Computed values

ZrTa2C [Cmmm] by DFT-LDA => calculated E_gap 0.00 eV
Ba2CdAsBi [Cmc21], (110) slab, 18.3 Å thin film by r²SCAN => calculated E_gap 0.61 eV
SnGeO4 [C2/m] by DFT-LDA => calculated E_gap 2.12 eV
SrAg2Zn [R-3m] by r²SCAN => calculated E_gap 0.00 eV
SnSiCo6Ge4 [P6/mmm] by GGA-PBEsol => calculated E_gap 0.00 eV
Pb4SnS4Se [Cm], (010) surface, 6.3 Å film by DFT-LDA => calculated E_gap 0.52 eV
Ti3V2N4 [C2/m], (110) slab, 11.1 Å thin film by HSE => calculated E_gap 0.00 eV
BaSnO3 [C2/c] by GGA-PBEsol => calculated E_gap 2.43 eV; vs experimental value: BaSnO3 (perovskite, Pm-3m): band gap = 3.0 eV (approximate)
VRuGa [I4mm], (100) slab, 10.5 Å thin film by HSE => calculated E_gap 0.00 eV
Cd2HgS3 [P3m1], (11-20) slab, 6.2 Å thin film by PBE0@PBE => calculated E_gap 2.99 eV
PdTeSe [P21/m], (010) slab, 11.7 Å thin film by HLE17 => calculated E_gap 0.00 eV
Zr3NbSe8 [R-3m] by rev-vdW-DF2 => calculated E_gap 0.00 eV
Sr2In3Bi2 [C2/m], (110) slab, 9.5 Å thin film by HSE12+SOC => calculated E_gap 0.00 eV
KBaSb [F-43m] by r²SCAN => calculated E_gap 1.59 eV
Au2Cu4MgZn [C222] by r²SCAN => calculated E_gap 0.00 eV
CoAl [P213] by GGA-PBEsol => calculated E_gap 0.00 eV; vs experimental value: CoAl (Pm-3m): band gap = 0 eV (metallic, no gap)